With DFT-r2SCAN, we obtain for GaAm₂SbO₇ (space group Imma, orthorhombic) an Am-site μ_spin magnitude (incl. SOC) of 5.16 μB and a total spin magnetic moment with spin-orbit coupling of 11.70 μB per formula unit.
With DFT-r2SCAN, we obtain for LaCuF₆ (space group R3̄, rhombohedral) a conduction-band effective mass parallel to the ab plane of 38 m0.
Calculations on Rb₂Nd₂NpS₆ (space group C2/m, monoclinic) with r2SCAN+rVV10 (remark: 4f levels left out) yield a computed energy gap of 1.50 eV.
Calculations on rock-salt TbSe (space group Fm-3m) with DFT-r2SCAN (remark: metallic, and in good metals electrons carry most of the heat) yield a Pugh ratio (K/G) of 2.49, a longitudinal sound velocity of 4.05 km/s, a speed of sound (transverse waves) of 2.07 km/s, an average elastic wave velocity vm of 2.32 km/s, a θD of 239 K and a minimum lattice thermal conductivity of 0.55 W/(m K).
Calculations on LaCeSi3 (space group Cmcm) with DFT-r2SCAN yield a ΔHf of -0.73 eV/atom.
Calculations on HfZrFeIr (space group F4̄3m, cubic) with DFT-r2SCAN yield a per-atom electron population of the occupied Hf(5d) states of 3.0, a DOS-weighted average of E − EF over occupied Hf 5d states of -2.80 eV, a per-atom electron population of the occupied Zr(4d) states of 3.1, a DOS-weighted average of E − EF over occupied Zr 4d states of -2.80 eV, a per-atom electron population of the occupied Fe(3d) states of 6.9 and a DOS-weighted average of E − EF over occupied Fe 3d states of -1.64 eV.
Calculations on Li₂Fe₂TiO₅ (space group P1, triclinic) with r2SCAN+U shifted to the HSE06 gap yield a n(589 nm) at 36° from the b axis of 2.45, a principal index of refraction at λ = 589 nm with vibration direction 27° from c of 2.50 and a n(589 nm) at 54° from the b axis of 2.55.
Calculations on Ca₅InAl₅ (space group P6̄m2, hexagonal) with DFT-r2SCAN yield a Drude plasma energy ħΩ_p of 2.93 eV, an rms Fermi velocity ⟨v_F²⟩^(1/2) of 4.39 ×10⁵ m/s, an interconnect figure of merit ρλ of 26.7 ×10⁻¹⁶ Ω m², a lowest Drude plasma frequency of 2.84 eV, a ħω_p (max) of 2.97 eV and an electrical resistivity times electron mean free path (ρ·λ) for transport along the best axis of 26.3 ×10⁻¹⁶ Ω m².
With DFT-r2SCAN, we obtain for V₃W₃B₄ (space group Amm2, orthorhombic) a small-sphere absorption in water over the 400–700 nm range of 12 μm²/μm³ and a small-sphere absorption in water over the 700–1350 nm range of 4.0 μm²/μm³.
With DFT-r2SCAN, we obtain for PtCuAg₂ (space group Pmm2, orthorhombic) an atomic volume of 15.4 Å³ per atom.
With DFT-r2SCAN, we obtain for Mo₃Mn₈Si₈ (space group Pnma, orthorhombic) an average Mo Bader charge of 0.35 e, an average Mn Bader charge of 0.36 e and an average Si Bader charge of -0.49 e.
Calculations on RbPuBr3 (space group Pnma) with r2SCAN+U yield a site-projected magnetic moment of Pu of 5.58 μB.
With DFT-r2SCAN, we obtain for Mg₃PtIn (space group C2/m, monoclinic) an atomic volume of 20.4 Å³ per atom.
Calculations on Y₄Ag₃In (space group R3̄m, rhombohedral) with DFT-r2SCAN yield a per-atom electron population of the occupied Y(4d) states of 2.1, a DOS-weighted average of E − EF over occupied Y 4d states of -1.94 eV, a per-atom electron population of the occupied Ag(4d) states of 9.7, a DOS-weighted average of E − EF over occupied Ag 4d states of -5.18 eV, a per-atom electron population of the occupied In(5s) states of 1.2 and a DOS-weighted average of E − EF over occupied In 5s states of -5.87 eV.
Calculations on LiCaPt₂Si₂ (space group P3̄m1, trigonal) with DFT-r2SCAN yield a D(EF) of 0.35 per eV per atom.
With DFT-r2SCAN, we obtain for Ni₂Cu₃Zn₃ (space group Pmmm, orthorhombic) an average Ni Bader charge of -0.19 e, an average Cu Bader charge of -0.08 e and an average Zn Bader charge of 0.21 e.
With DFT-r2SCAN, we obtain for Sr₃Ni₆Sb₄P₂ (space group Immm, orthorhombic) a spectral extent of optical hyperbolicity of 0.00 eV and an average interband dielectric loss factor ε″ over the 800–2500 nm band of 26.
With DFT-r2SCAN, we obtain for Sc₂Bi (space group I4/mmm, tetragonal) a logarithmic derivative of the magnetic moment with respect to volume of 1.58 and a bulk modulus B of 62.8 GPa.
Calculations on Y₄ScTe₅ (space group I4/mmm, tetragonal) with r2SCAN+rVV10 yield an imaginary part of the dielectric constant due to interband transitions at 0.5 eV of 24, an imaginary part of the dielectric constant due to interband transitions at 0.75 eV of 33, an imaginary part of the dielectric constant due to interband transitions at 1 eV of 28, an imaginary part of the dielectric constant due to interband transitions at 1.25 eV of 12, an imaginary part of the dielectric constant due to interband transitions at 1.5 eV of 6.3 and an imaginary part of the dielectric constant due to interband transitions at 2 eV of 3.3.
With r2SCAN+U, we obtain for iron vanadate-I a net magnetization of 0.00 μB/atom.
With DFT-r2SCAN, we obtain for Ca₂AgZn₅ (space group Cmcm, orthorhombic) an average Ca Bader charge of 1.39 e, an average Ag Bader charge of -0.99 e and an average Zn Bader charge of -0.36 e.
Calculations on EuVF6 (space group R-3) with r2SCAN+U yield an imaginary part of the dielectric constant due to interband transitions at 0.5 eV of 2.6, an imaginary part of the dielectric constant due to interband transitions at 0.75 eV of 0.49, an imaginary part of the dielectric constant due to interband transitions at 1 eV of 0.07, an imaginary part of the dielectric constant due to interband transitions at 1.25 eV of 0.06, an imaginary part of the dielectric constant due to interband transitions at 1.5 eV of 0.08 and an imaginary part of the dielectric constant due to interband transitions at 2 eV of 0.08.
Calculations on NdBi3O4Br4 (space group Amm2) with r2SCAN+rVV10 shifted to the HSE06 gap yield a zero-frequency electronic refractive index of 2.33, an electronic contribution to the dielectric constant of 5.45, a refractive index at 589 nm of 2.43, a static electronic birefringence of 0.160, a Δn(589 nm) of 0.180 and an Abbe value of 19.
With r2SCAN+rVV10 shifted to the HSE06 gap, we obtain for La₂AgScSe₅ (space group Cmc2₁, orthorhombic) a computed absorption edge offset above Eg of 0.51 eV, an energy at which direct absorption first reaches 10 per micrometre of 2.49 eV, an α at 589 nm (direct transitions only) of 6.1 per μm and a limiting efficiency of a 0.5-micrometre-thick solar cell based on the direct absorption spectrum of 18.4 %.